Relaxed structures from a DFT study of W on Al's site in ScAl7N8 (Cm)

They can include metastable forms and reference structures, such as a clean host or a free molecule. Learned potentials proposed many of the starting structures, and made any amorphous part.

A periodic cell (Al27N32Sc4W, charge -1, atomic moments summing to 1.6 μB), relaxed in r2SCAN with forces of up to 0.36 eV/Å left:
64
Lattice="-5.0116 6.3218 5.4805 5.0116 6.3218 -5.4805 -5.0257 6.3218 -5.484" pbc="T T T"
Al 0.009 11.071 -8.191
N -0.661 9.521 -7.441
Al -2.526 9.481 -7.324
Al -2.447 12.642 -7.29
N -0.542 12.643 -7.29
Al -2.523 15.804 -7.324
N 2.096 6.321 -5.454
Sc -0.013 9.309 -5.494
Al -4.989 9.445 -5.454
N -3.036 9.456 -5.463
N 2.068 9.452 -5.473
N -2.944 12.642 -5.467
Al -4.988 15.838 -5.457
N -3.034 15.827 -5.463
Sc -5.02 12.644 -5.368
Al -2.435 11.057 -4.561
Al -2.436 14.226 -4.558
N -5.574 7.949 -4.488
Al -2.475 7.883 -4.486
Al 2.569 7.901 -4.52
N -5.619 10.905 -4.513
N -0.562 11.108 -4.542
N -5.623 14.382 -4.515
N -5.579 17.331 -4.489
N -0.652 7.795 -4.301
Al -4.972 10.966 -2.766
N -3.057 11.031 -2.758
Al 0.002 11.059 -2.773
Al -4.975 14.321 -2.772
N -3.061 14.252 -2.753
N -3.103 4.737 -2.682
N 1.94 4.761 -2.7
Al -4.997 7.892 -2.71
N -3.098 7.902 -2.681
N 1.942 7.881 -2.702
Al 0.034 4.771 -2.638
Al 0.036 7.866 -2.636
N -5.672 12.645 -2.185
N -5.673 9.439 -1.962
N -0.621 12.643 -1.973
Al -7.551 12.642 -1.932
N -0.528 3.141 -1.794
Al -2.438 3.156 -1.809
Al -2.495 6.319 -1.797
N -0.61 6.319 -1.802
Al -2.437 9.486 -1.809
N -0.525 9.501 -1.799
Al -2.522 12.639 -1.848
W -5.058 12.638 -0.323
N -7.873 12.642 -0.051
Al -4.983 6.321 0.03
N -3.031 6.318 0.045
N -2.943 9.508 0.008
Sc -5.025 9.655 -0.012
Sc -9.994 12.641 -0.044
Al -2.477 4.696 0.932
N -5.576 7.851 0.941
Al -2.481 7.943 0.932
Al -7.488 11.081 0.996
Al -2.449 11.06 0.96
N -5.664 11.171 1.179
N -3.111 4.725 2.732
Al -5.011 7.908 2.709
N -3.113 7.916 2.733

A periodic cell (Al27N32Sc4W, charge -3, atomic moments summing to 1.4 μB), relaxed in r2SCAN with forces of up to 0.32 eV/Å left:
64
Lattice="-5.0116 6.3218 5.4805 5.0116 6.3218 -5.4805 -5.0257 6.3218 -5.484" pbc="T T T"
Al 0.019 11.094 -8.208
N -0.663 9.575 -7.485
Al -2.504 9.472 -7.329
Al -2.447 12.642 -7.274
N -0.542 12.642 -7.282
N 2.07 6.32 -5.478
Sc -0.039 9.235 -5.541
N 2.061 9.443 -5.478
N -3.031 9.456 -5.469
N -2.952 12.642 -5.453
N -3.03 15.828 -5.469
Al -4.982 9.415 -5.448
Al -4.982 15.869 -5.448
Sc -5.036 12.642 -5.255
Al -2.425 11.05 -4.557
N -0.56 11.103 -4.556
Al -2.424 14.234 -4.557
N -5.581 7.921 -4.497
Al -2.435 7.886 -4.502
Al 2.543 7.872 -4.543
N -5.617 10.848 -4.514
N -5.617 14.436 -4.514
N -5.581 17.364 -4.497
N -0.648 7.848 -4.215
N -3.051 11.019 -2.765
Al -0.005 11.053 -2.789
N -3.051 14.265 -2.765
N -3.096 4.75 -2.682
N 1.95 4.767 -2.69
Al -4.993 7.869 -2.727
N -3.096 7.891 -2.683
N 1.949 7.874 -2.69
Al -4.99 10.966 -2.713
Al -4.99 14.318 -2.713
Al 0.051 4.77 -2.588
Al 0.051 7.87 -2.589
N -5.67 12.642 -2.39
N -5.675 9.387 -2.004
Al -7.473 12.642 -1.957
N -0.633 12.642 -1.998
N -0.523 3.123 -1.776
Al -2.437 3.156 -1.81
Al -2.47 6.321 -1.791
Al -7.516 9.49 -1.848
Al -2.437 9.485 -1.81
N -0.523 9.517 -1.776
Al -2.544 12.642 -1.837
N -0.585 6.32 -1.728
W -5.294 12.641 -0.306
Sc -5.051 9.726 -0.06
Sc -9.964 12.642 -0.079
N -7.841 12.642 -0.051
Al -4.976 6.32 0.035
N -2.95 9.519 0.003
N -3.016 6.32 0.053
Al -2.471 4.675 0.938
N -5.572 7.858 0.924
Al -2.47 7.966 0.938
Al -2.469 11.091 0.937
Al -7.447 11.076 0.978
N -5.66 11.113 1.266
N -3.125 4.719 2.73
Al -5.016 7.909 2.692
N -3.125 7.921 2.73

A periodic cell (Al27N32Sc4W, charge +2, net moment 1 μB), relaxed in DD-RSH-CAM:
64
Lattice="-5.0116 6.3218 5.4805 5.0116 6.3218 -5.4805 -5.0257 6.3218 -5.484" pbc="T T T"
Al 0.007 11.059 -8.211
N -0.629 9.486 -7.403
Al -2.517 9.476 -7.324
Al -2.439 12.642 -7.3
N -0.531 12.642 -7.294
N 1.871 6.32 -5.47
Al -5.004 9.469 -5.462
N -3.041 9.481 -5.467
Sc -0.002 9.527 -5.481
N 2.05 9.477 -5.481
N -2.976 12.642 -5.487
Al -5.004 15.815 -5.462
N -3.041 15.803 -5.467
Al -2.521 7.934 -4.509
Al 2.559 7.937 -4.529
N -5.597 7.953 -4.512
N -5.611 10.955 -4.513
Al -2.472 11.089 -4.55
N -0.59 11.159 -4.489
Al -2.472 14.195 -4.55
N -5.611 14.329 -4.513
N -5.597 17.331 -4.512
N -0.605 7.826 -4.44
Al -4.963 10.967 -2.794
Al -4.963 14.317 -2.794
N -3.091 4.724 -2.721
Al 0.062 4.746 -2.658
N 1.95 4.75 -2.726
Al -5.004 7.903 -2.731
N -3.091 7.916 -2.721
Al 0.062 7.894 -2.658
N 1.95 7.89 -2.726
N -3.076 11.046 -2.733
Al 0.016 11.084 -2.731
N -3.076 14.238 -2.733
N -0.621 6.32 -1.936
N -5.641 9.477 -1.923
Al -7.504 12.642 -1.898
N -5.54 12.642 -1.91
Al -2.503 12.642 -1.878
N -0.625 12.642 -1.893
Al -2.44 3.158 -1.822
N -0.527 3.153 -1.821
Al -2.515 6.32 -1.841
Al -7.529 9.486 -1.843
Al -2.44 9.482 -1.822
N -0.526 9.488 -1.821
Al -4.98 6.32 0.032
N -3.025 6.32 0.015
Sc -0.014 6.32 0.006
Sc -5.013 9.436 0
N -2.962 9.485 0
Sc -9.932 12.642 -0.009
N -7.803 12.642 -0.014
W -5.147 12.642 -0.026
Al -2.465 4.724 0.936
Al -2.465 7.916 0.936
N -5.602 7.804 0.992
Al -7.533 11.028 0.971
Al -2.453 11.026 0.951
N -5.617 11.136 1.04
Al -4.996 7.879 2.75
N -3.08 4.751 2.751
N -3.08 7.889 2.751

A periodic cell (Al27N32Sc4W, charge +1, net moment 2 μB), relaxed in DD-RSH-CAM with forces of up to 0.17 eV/Å left:
64
Lattice="-5.0116 6.3218 5.4805 5.0116 6.3218 -5.4805 -5.0257 6.3218 -5.484" pbc="T T T"
Al 0.002 11.052 -8.214
N -0.632 9.475 -7.413
Al -2.518 9.476 -7.327
Al -2.445 12.642 -7.301
N -0.534 12.642 -7.294
W -0.27 6.316 -5.469
N 1.915 6.32 -5.468
Al -5.01 9.466 -5.461
N -3.054 9.49 -5.47
Sc 0.018 9.536 -5.49
N 2.068 9.471 -5.477
N -2.978 12.642 -5.486
Al -5.01 15.818 -5.461
N -3.054 15.795 -5.47
N -5.588 7.947 -4.514
Al 2.549 7.893 -4.545
Al -2.505 7.961 -4.495
N -5.607 10.954 -4.519
Al -2.473 11.09 -4.545
N -0.591 11.163 -4.493
Al -2.473 14.194 -4.545
N -5.607 14.33 -4.52
N -5.588 17.337 -4.513
N -0.618 7.919 -4.421
Al -4.964 11.002 -2.788
Al -4.964 14.282 -2.789
N -3.099 4.722 -2.71
Al 0.061 4.737 -2.673
N 1.953 4.751 -2.722
Al -5.01 7.91 -2.734
N -3.1 7.918 -2.709
Al 0.06 7.904 -2.675
N 1.952 7.889 -2.722
N -3.069 11.046 -2.731
Al 0.01 11.085 -2.732
N -3.069 14.238 -2.731
N -5.563 12.643 -1.984
N -0.621 6.32 -1.942
N -5.643 9.487 -1.933
Al -7.471 12.642 -1.921
N -0.618 12.642 -1.891
N -0.526 3.147 -1.814
Al -2.436 3.152 -1.818
Al -2.514 6.32 -1.841
Al -7.529 9.486 -1.846
Al -2.436 9.488 -1.819
N -0.526 9.493 -1.814
Al -2.518 12.642 -1.827
Al -4.981 6.32 0.032
N -3.023 6.32 0.018
Sc -0.015 6.32 0.002
Sc -4.994 9.428 -0.01
N -2.943 9.491 0.003
Sc -9.908 12.642 -0.012
N -7.751 12.643 -0.003
Al -2.458 4.717 0.939
Al -2.458 7.924 0.939
Al -2.462 11.069 0.936
N -5.603 7.799 0.988
Al -7.516 11.002 0.985
N -5.629 11.041 1.062
N -3.091 4.746 2.747
Al -5.001 7.877 2.748
N -3.091 7.894 2.747

A periodic cell (Al27N32Sc4W, net moment 3 μB), relaxed in DD-RSH-CAM:
64
Lattice="-5.0116 6.3218 5.4805 5.0116 6.3218 -5.4805 -5.0257 6.3218 -5.484" pbc="T T T"
Al 0.006 11.064 -8.217
N -0.655 9.513 -7.453
Al -2.523 9.481 -7.333
Al -2.448 12.639 -7.297
N -0.539 12.645 -7.292
W -0.187 6.434 -5.545
Sc 0 9.415 -5.521
Al -5.011 9.458 -5.469
N -3.06 9.482 -5.474
N 2.072 9.463 -5.484
N -2.97 12.638 -5.478
N -3.037 15.809 -5.465
Sc -5.036 12.64 -5.44
Al -4.997 15.829 -5.443
Al -2.454 11.071 -4.552
N -5.584 7.946 -4.506
Al 2.551 7.892 -4.547
Al -2.509 7.953 -4.478
N -5.617 10.932 -4.53
N -0.579 11.124 -4.516
Al -2.468 14.2 -4.545
N -5.602 14.347 -4.513
N -5.584 17.349 -4.514
N -0.67 7.932 -4.31
Al -4.975 10.99 -2.801
Al 0.006 11.064 -2.752
N -3.092 4.734 -2.714
Al 0.046 4.748 -2.683
N 1.943 4.759 -2.719
Al -5.016 7.91 -2.721
N -3.116 7.916 -2.687
N 1.948 7.887 -2.715
N -3.07 11.039 -2.737
N -3.064 14.239 -2.74
Al -4.977 14.277 -2.748
Al 0.045 7.898 -2.637
N -5.59 12.617 -2.073
N -0.618 6.312 -1.888
N -5.648 9.485 -1.928
Al -7.472 12.638 -1.93
N -0.613 12.634 -1.918
N -0.526 3.139 -1.818
Al -2.436 3.152 -1.824
Al -2.508 6.321 -1.826
Al -7.531 9.488 -1.845
Al -2.439 9.487 -1.808
N -0.529 9.5 -1.784
Al -2.51 12.644 -1.84
Al -4.983 6.299 0.033
N -3.025 6.319 0.028
Sc -5.013 9.46 0.01
N -2.954 9.494 0.011
Sc -9.921 12.645 -0.027
N -3.037 12.63 0.006
N -7.776 12.659 -0.021
Al -2.471 4.702 0.932
Al -2.453 7.929 0.94
Al -2.458 11.065 0.943
N -5.6 7.793 0.978
Al -7.472 11.038 0.979
N -5.607 11.08 1.067
N -3.1 4.736 2.741
Al -5 7.876 2.737
N -3.095 7.897 2.741

A periodic cell (Al27N32Sc4W, charge -1, net moment 2 μB), relaxed in DD-RSH-CAM with forces of up to 0.17 eV/Å left:
64
Lattice="-5.0116 6.3218 5.4805 5.0116 6.3218 -5.4805 -5.0257 6.3218 -5.484" pbc="T T T"
Al 0.007 11.057 -8.186
N -0.662 9.509 -7.427
Al -2.53 9.483 -7.326
Al -2.451 12.643 -7.298
N -0.545 12.643 -7.295
Al -2.529 15.802 -7.327
N 2.157 6.322 -5.462
Sc -0.002 9.329 -5.489
N -3.043 9.464 -5.47
N 2.077 9.465 -5.47
N -2.946 12.642 -5.473
Al -4.989 15.828 -5.45
N -3.039 15.819 -5.467
Al -4.99 9.458 -5.449
Sc -5.014 12.641 -5.394
Al -2.435 11.055 -4.565
Al -2.439 14.225 -4.558
Al -2.498 7.879 -4.494
Al 2.578 7.915 -4.524
N -5.569 7.969 -4.481
N -5.608 10.928 -4.509
N -0.562 11.111 -4.544
N -5.612 14.357 -4.513
N -5.571 17.313 -4.479
N -0.672 7.816 -4.334
Al -4.976 10.987 -2.753
N -3.053 11.031 -2.762
Al 0.01 11.058 -2.777
Al -4.983 14.31 -2.763
N -3.106 4.733 -2.68
Al 0.021 4.773 -2.659
N 1.932 4.76 -2.712
Al -5.002 7.905 -2.708
N -3.106 7.906 -2.682
Al 0.017 7.869 -2.666
N 1.93 7.882 -2.713
N -3.063 14.245 -2.749
N -5.654 12.646 -2.109
N -5.673 9.453 -1.952
N -0.603 12.642 -1.986
Al -7.548 12.645 -1.904
Al -2.494 12.632 -1.865
N -0.525 3.142 -1.795
Al -2.434 3.155 -1.809
Al -2.504 6.321 -1.805
N -0.617 6.322 -1.822
Al -2.434 9.484 -1.813
N -0.524 9.5 -1.795
W -4.986 12.618 -0.249
Al -4.985 6.321 0.03
N -3.029 6.32 0.039
N -2.942 9.499 0.008
Sc -5.02 9.632 -0.016
N -7.946 12.642 -0.036
Sc -0.019 12.641 -0.033
Al -2.466 4.706 0.938
N -5.578 7.856 0.937
Al -2.471 7.936 0.935
Al -2.435 11.047 0.957
Al -7.51 11.085 0.988
N -5.678 11.149 1.155
N -3.104 4.732 2.736
Al -5.003 7.906 2.705
N -3.107 7.913 2.733

A periodic cell (Al27N32Sc4W, charge -2, net moment 3 μB), relaxed in DD-RSH-CAM with forces of up to 0.20 eV/Å left:
64
Lattice="-5.0116 6.3218 5.4805 5.0116 6.3218 -5.4805 -5.0257 6.3218 -5.484" pbc="T T T"
Al 0.012 11.036 -8.186
N -0.672 9.499 -7.421
Al -2.536 9.468 -7.331
Al -2.456 12.633 -7.324
N -0.553 12.633 -7.312
Al -2.537 15.798 -7.331
Sc 0.02 9.286 -5.509
N -3.054 9.463 -5.484
N 2.108 9.484 -5.478
N -2.928 12.633 -5.493
N -3.054 15.803 -5.485
N 2.356 6.312 -5.445
Al -4.987 9.476 -5.444
Sc -4.995 12.633 -5.409
Al -4.988 15.791 -5.444
Al -2.42 11.037 -4.581
N -0.55 11.091 -4.563
Al -2.419 14.229 -4.581
Al -2.537 7.852 -4.516
Al 2.607 7.945 -4.529
N -5.552 8.003 -4.468
N -5.592 10.949 -4.489
N -5.592 14.318 -4.489
N -5.551 17.263 -4.468
N -0.711 7.794 -4.363
N -3.039 11.018 -2.784
Al 0.014 11.048 -2.792
N -3.039 14.248 -2.784
N -3.11 4.724 -2.678
N 1.914 4.745 -2.737
Al -0.009 4.762 -2.694
Al -4.999 7.908 -2.706
N -3.11 7.898 -2.678
Al -0.009 7.86 -2.693
N 1.914 7.876 -2.736
Al -4.979 11.01 -2.694
Al -4.978 14.255 -2.695
N -5.692 12.633 -2.05
N -0.596 12.633 -2.027
N -5.684 9.445 -1.94
Al -7.559 12.633 -1.86
Al -2.49 12.633 -1.894
Al -2.428 3.149 -1.825
N -0.521 3.137 -1.804
Al -2.507 6.311 -1.811
N -0.619 6.311 -1.835
Al -2.429 9.474 -1.825
N -0.522 9.486 -1.805
W -4.772 12.634 -0.231
Al -4.987 6.311 0.02
N -3.029 6.311 0.034
N -2.903 9.46 0.003
Sc -4.99 9.659 -0.029
N -8.068 12.633 -0.026
Sc -0.154 12.633 -0.032
Al -2.45 4.715 0.944
N -5.562 7.853 0.918
Al -2.45 7.906 0.944
Al -2.405 11 0.951
Al -7.548 11.092 0.965
N -5.722 11.151 1.116
N -3.108 4.722 2.732
Al -4.998 7.896 2.688
N -3.108 7.9 2.732

A periodic cell (Al27N32Sc4W, charge -5), relaxed in DD-RSH-CAM with forces of up to 0.14 eV/Å left:
64
Lattice="-5.0116 6.3218 5.4805 5.0116 6.3218 -5.4805 -5.0257 6.3218 -5.484" pbc="T T T"
Al -0.005 11.009 -8.17
N -0.678 9.488 -7.373
Al -2.539 9.462 -7.325
Al -2.452 12.642 -7.343
N -0.55 12.642 -7.315
Al -2.539 15.822 -7.325
N -3.176 6.32 -5.465
Sc 0.111 9.232 -5.498
N -3.089 9.47 -5.501
N 2.199 9.589 -5.484
N -2.895 12.642 -5.509
N -3.089 15.814 -5.501
N 2.581 6.32 -5.414
Al -5.016 9.524 -5.399
Sc -4.958 12.642 -5.378
Al -5.016 15.761 -5.399
Al 2.539 7.965 -4.594
Al -2.384 11.017 -4.615
N -0.521 11.092 -4.589
Al -2.384 14.267 -4.615
Al -2.588 7.854 -4.525
N -0.784 7.828 -4.356
N -5.568 8.065 -4.431
N -5.545 11.008 -4.4
N -5.545 14.276 -4.4
N -5.568 17.22 -4.43
N -2.947 10.967 -2.85
Al -0.032 11.055 -2.793
N -2.947 14.317 -2.85
N -3.129 4.748 -2.662
N 1.906 4.75 -2.728
Al -0.021 4.772 -2.712
N -3.129 7.892 -2.662
Al -0.021 7.869 -2.712
N 1.906 7.891 -2.728
Al -5.017 7.953 -2.689
Al -4.898 11.144 -2.466
Al -4.898 14.141 -2.466
N -5.881 12.642 -1.968
N -0.616 12.642 -2.038
N -5.689 9.475 -1.892
Al -2.606 12.642 -1.861
Al -2.412 3.174 -1.835
N -0.514 3.171 -1.79
Al -2.508 6.32 -1.796
N -0.617 6.321 -1.824
Al -2.412 9.467 -1.835
N -0.514 9.47 -1.79
Al -7.659 12.642 -1.803
W -4.586 12.642 -0.118
Al -4.969 6.32 0.022
N -2.813 9.374 -0.003
Sc -4.901 9.731 -0.018
Sc -0.308 12.642 0
N -3.011 6.321 0.054
N -5.533 7.87 0.891
Al -2.473 10.998 0.887
Al -2.399 4.76 0.998
Al -2.399 7.881 0.998
Al -7.6 11.109 0.956
N -5.795 11.135 1.124
N -3.16 4.72 2.739
Al -5.044 7.907 2.687
N -3.159 7.921 2.739

A periodic cell (Al27N32Sc4W, charge -1), relaxed in DD-RSH-CAM with forces of up to 0.17 eV/Å left:
64
Lattice="-5.0116 6.3218 5.4805 5.0116 6.3218 -5.4805 -5.0257 6.3218 -5.484" pbc="T T T"
Al 0.011 11.078 -8.195
N -0.644 9.535 -7.432
Al -2.508 9.485 -7.33
Al -2.437 12.642 -7.293
N -0.537 12.641 -7.285
Sc -0.009 9.289 -5.492
N -3.028 9.46 -5.467
N 2.071 9.456 -5.478
N -2.932 12.642 -5.467
N -3.027 15.824 -5.467
Al -4.986 9.444 -5.443
Sc -5.001 12.642 -5.372
Al -4.985 15.841 -5.445
Al 2.552 7.883 -4.558
Al -2.413 11.055 -4.566
Al -2.412 14.229 -4.566
N -5.578 7.934 -4.499
Al -2.459 7.896 -4.478
N -5.599 10.915 -4.5
N -0.541 11.098 -4.543
N -5.599 14.37 -4.502
N -5.577 17.349 -4.498
N -0.654 7.813 -4.273
Al -4.951 10.932 -2.756
N -3.037 11.031 -2.764
Al 0.024 11.053 -2.775
N -3.039 14.252 -2.763
Al -4.951 14.353 -2.763
N -3.102 4.739 -2.681
N 1.953 4.764 -2.715
Al -5 7.882 -2.716
N -3.101 7.9 -2.682
N 1.952 7.876 -2.715
Al 0.046 4.774 -2.626
Al 0.045 7.868 -2.628
N -5.596 12.648 -2.131
N -5.656 9.422 -1.956
N -0.582 12.642 -1.964
Al -7.517 12.641 -1.932
Al -2.468 12.641 -1.874
N -0.512 3.136 -1.784
Al -2.424 3.159 -1.812
Al -2.486 6.32 -1.801
N -0.597 6.321 -1.787
Al -7.518 9.476 -1.85
Al -2.424 9.48 -1.812
N -0.511 9.505 -1.785
W -5.205 12.633 -0.305
Al -4.971 6.322 0.035
N -3.014 6.32 0.045
N -2.941 9.506 0.001
Sc -5.023 9.682 -0.017
Sc -9.953 12.642 -0.041
N -7.83 12.642 -0.045
N -2.995 12.642 -0.04
Al -2.462 4.693 0.93
N -5.553 7.866 0.938
Al -2.464 7.948 0.929
Al -2.46 11.078 0.92
Al -7.472 11.066 1.003
N -5.668 11.153 1.212
N -3.086 4.731 2.733
Al -4.988 7.91 2.705
N -3.086 7.909 2.733

A periodic cell (Al27N32Sc4W, charge -3), relaxed in DD-RSH-CAM with forces of up to 0.13 eV/Å left:
64
Lattice="-5.0116 6.3218 5.4805 5.0116 6.3218 -5.4805 -5.0257 6.3218 -5.484" pbc="T T T"
Al 0.009 11.018 -8.162
N -0.662 9.464 -7.388
Al -2.537 9.446 -7.293
Al -2.454 12.642 -7.307
N -0.553 12.642 -7.304
W 0.661 6.323 -5.468
Sc 0.054 9.266 -5.481
N -3.089 9.466 -5.478
N 2.136 9.536 -5.466
N -2.924 12.642 -5.48
N -3.088 15.819 -5.478
N 2.534 6.32 -5.394
Al -5.009 9.504 -5.437
Sc -4.992 12.642 -5.418
Al -5.008 15.781 -5.436
Al -2.426 11.026 -4.589
N -0.552 11.089 -4.567
Al -2.426 14.259 -4.589
Al -2.563 7.851 -4.524
Al 2.6 8.01 -4.467
N -5.594 10.981 -4.468
N -5.594 14.303 -4.468
N -0.76 7.835 -4.386
N -5.561 8.042 -4.439
N -5.561 17.242 -4.438
N -3.045 10.994 -2.811
Al -0.004 11.059 -2.781
N -3.045 14.291 -2.811
N -3.122 4.74 -2.666
N 1.933 4.724 -2.67
Al -0.003 4.792 -2.74
Al -0.003 7.849 -2.74
Al -5.003 7.944 -2.682
N -3.122 7.9 -2.666
N 1.933 7.917 -2.67
Al -4.99 11.09 -2.655
Al -4.99 14.193 -2.654
N -5.73 12.641 -1.984
N -0.642 12.642 -2.029
N -5.674 9.498 -1.908
Al -2.557 12.642 -1.933
Al -2.429 3.169 -1.825
N -0.529 3.16 -1.807
Al -2.512 6.32 -1.807
N -0.623 6.32 -1.847
Al -7.549 9.517 -1.813
Al -2.43 9.472 -1.825
N -0.529 9.482 -1.807
Al -7.542 12.642 -1.806
Al -4.994 6.32 0.028
N -3.038 6.321 0.041
N -2.877 9.427 0.015
Sc -4.959 9.695 -0.001
N -8.143 12.642 -0.003
Sc -0.21 12.642 -0.01
N -5.564 7.874 0.914
Al -2.448 4.752 0.972
Al -2.448 7.889 0.973
Al -2.411 10.952 1.014
Al -7.574 11.112 0.956
N -5.77 11.129 1.093
Al -5.015 7.903 2.7
N -3.129 4.739 2.75
N -3.128 7.902 2.751

A periodic cell (Al27N32Sc4W, charge -2, net moment 1 μB), relaxed in DD-RSH-CAM with forces of up to 0.17 eV/Å left:
64
Lattice="-5.0116 6.3218 5.4805 5.0116 6.3218 -5.4805 -5.0257 6.3218 -5.484" pbc="T T T"
Al 0.03 11.065 -8.185
N -0.655 9.535 -7.429
Al -2.516 9.482 -7.325
Al -2.436 12.642 -7.301
N -0.531 12.642 -7.294
Sc 0.022 9.274 -5.51
N -3.029 9.466 -5.472
N 2.103 9.466 -5.469
N -2.921 12.642 -5.473
N -3.029 15.818 -5.473
N 2.276 6.321 -5.436
Al -4.97 9.462 -5.439
Sc -4.99 12.642 -5.379
Al -4.97 15.822 -5.439
Al -2.401 11.049 -4.571
N -0.534 11.094 -4.562
Al -2.401 14.235 -4.572
Al -2.488 7.87 -4.501
Al 2.591 7.909 -4.523
N -5.547 7.993 -4.463
N -5.586 10.933 -4.491
N -5.586 14.352 -4.49
N -5.547 17.292 -4.464
N -0.667 7.817 -4.314
N -3.022 11.018 -2.775
Al 0.005 11.051 -2.786
N -3.021 14.268 -2.777
N -3.088 4.739 -2.672
Al 0.034 4.774 -2.661
N 1.944 4.76 -2.708
Al -4.982 7.899 -2.704
N -3.088 7.902 -2.673
Al 0.034 7.865 -2.663
N 1.944 7.881 -2.708
Al -4.944 10.958 -2.728
Al -4.943 14.328 -2.727
N -5.738 12.642 -2.163
N -0.597 12.642 -2.007
N -5.666 9.429 -1.948
Al -7.615 12.642 -1.893
N -0.508 3.144 -1.784
Al -2.41 3.162 -1.809
Al -2.48 6.321 -1.799
N -0.595 6.32 -1.805
Al -7.528 9.48 -1.845
Al -2.41 9.479 -1.81
N -0.507 9.495 -1.785
Al -2.528 12.643 -1.836
W -5.131 12.638 -0.399
Al -4.966 6.32 0.031
N -3.007 6.321 0.046
N -2.908 9.497 0.011
Sc -4.989 9.686 -0.027
N -8 12.642 -0.026
Sc -0.107 12.643 -0.024
Al -2.449 4.703 0.946
N -5.545 7.867 0.919
Al -2.449 7.938 0.946
Al -7.5 11.091 0.98
Al -2.42 11.054 0.958
N -5.68 11.14 1.169
N -3.112 4.72 2.731
Al -5.006 7.911 2.695
N -3.112 7.92 2.731

A periodic cell (Al27N32Sc4W, net moment 1 μB), relaxed in DD-RSH-CAM:
64
Lattice="-5.0116 6.3218 5.4805 5.0116 6.3218 -5.4805 -5.0257 6.3218 -5.484" pbc="T T T"
Al 0.016 11.055 -8.184
N -0.643 9.497 -7.409
Al -2.517 9.482 -7.324
Al -2.443 12.642 -7.307
N -0.543 12.642 -7.297
Sc -0.014 9.333 -5.469
Al -4.981 9.468 -5.455
N -3.031 9.466 -5.466
N 2.068 9.476 -5.477
N -2.93 12.642 -5.477
Al -4.981 15.816 -5.455
N -3.031 15.818 -5.466
Sc -4.996 12.642 -5.421
Al -2.428 11.056 -4.566
Al -2.428 14.228 -4.566
Al -2.516 7.862 -4.497
N -5.573 7.983 -4.482
Al 2.592 7.952 -4.529
N -5.603 10.946 -4.509
N -0.552 11.103 -4.532
N -5.603 14.338 -4.509
N -5.573 17.301 -4.482
N -0.679 7.748 -4.357
Al -4.973 10.966 -2.774
N -3.058 11.04 -2.751
Al 0.047 11.058 -2.771
N -3.058 14.244 -2.751
Al -4.973 14.318 -2.774
N -3.103 4.732 -2.684
Al 0.014 4.778 -2.669
N 1.934 4.758 -2.731
Al -4.996 7.907 -2.703
N -3.103 7.908 -2.684
Al 0.014 7.862 -2.669
N 1.934 7.882 -2.731
N -5.547 12.642 -1.979
Al -2.42 12.642 -1.953
N -0.57 12.642 -1.989
N -5.654 9.465 -1.928
Al -7.511 12.642 -1.86
N -0.517 3.145 -1.81
Al -2.432 3.165 -1.815
Al -2.504 6.32 -1.808
N -0.614 6.32 -1.831
Al -7.529 9.481 -1.843
Al -2.432 9.476 -1.816
N -0.517 9.495 -1.81
W -4.848 12.642 -0.17
Al -4.983 6.32 0.03
N -3.031 6.32 0.037
N -2.944 9.486 0.004
Sc -5.025 9.629 0.012
N -7.989 12.642 -0.028
N -2.86 12.642 -0.045
Sc -0.026 12.642 -0.022
Al -2.464 4.719 0.932
N -5.564 7.859 0.949
Al -2.464 7.921 0.932
Al -2.419 11.01 0.952
Al -7.528 11.1 0.984
N -5.69 11.214 1.124
N -3.063 4.743 2.744
Al -4.964 7.904 2.71
N -3.063 7.897 2.745

A periodic cell (Al27N32Sc4W, charge -4, net moment 1 μB), relaxed in DD-RSH-CAM:
64
Lattice="-5.0116 6.3218 5.4805 5.0116 6.3218 -5.4805 -5.0257 6.3218 -5.484" pbc="T T T"
Al -0.019 11.014 -8.157
N -0.651 9.453 -7.362
Al -2.524 9.458 -7.283
Al -2.443 12.642 -7.301
N -0.549 12.642 -7.287
Sc 0.094 9.233 -5.461
N -3.112 9.48 -5.469
N 2.182 9.568 -5.487
N -2.909 12.642 -5.464
N -3.112 15.804 -5.469
W 0.517 6.32 -5.393
Al -5.038 9.502 -5.436
Sc -4.974 12.642 -5.431
Al -5.038 15.783 -5.436
Al -2.418 11.024 -4.575
N -0.543 11.081 -4.563
Al -2.418 14.261 -4.575
Al -2.625 7.854 -4.524
Al 2.516 7.947 -4.548
N -5.574 10.997 -4.457
N -5.574 14.287 -4.457
N -0.841 7.846 -4.376
N -5.584 8.049 -4.427
N -5.584 17.236 -4.427
Al 0.028 4.831 -2.785
Al 0.028 7.81 -2.785
N -3.034 11.017 -2.778
Al 0.028 11.047 -2.787
N -3.034 14.267 -2.778
N -3.149 4.74 -2.661
N 1.963 4.728 -2.657
Al -5.03 7.949 -2.676
N -3.149 7.901 -2.661
N 1.963 7.913 -2.657
Al -4.981 11.085 -2.648
Al -4.981 14.199 -2.648
N -0.575 12.642 -2.067
N -5.709 12.642 -1.955
N -5.662 9.51 -1.882
Al -2.466 12.642 -1.919
Al -2.41 3.186 -1.831
N -0.51 3.17 -1.825
Al -2.521 6.32 -1.81
N -0.633 6.32 -1.843
Al -7.536 9.504 -1.803
Al -2.41 9.455 -1.831
N -0.51 9.471 -1.825
Al -7.541 12.642 -1.797
Al -4.988 6.32 0.04
N -2.829 9.395 -0.007
Sc -4.918 9.73 0.02
N -8.179 12.642 -0.013
N -2.439 12.642 -0.04
Sc -0.28 12.642 -0.011
N -3.032 6.321 0.051
N -5.555 7.881 0.918
Al -2.495 11.016 0.932
Al -2.426 4.752 0.97
Al -2.426 7.889 0.97
Al -7.637 11.108 0.956
N -5.852 11.116 1.105
Al -4.984 7.916 2.693
N -3.098 4.733 2.751
N -3.098 7.908 2.751
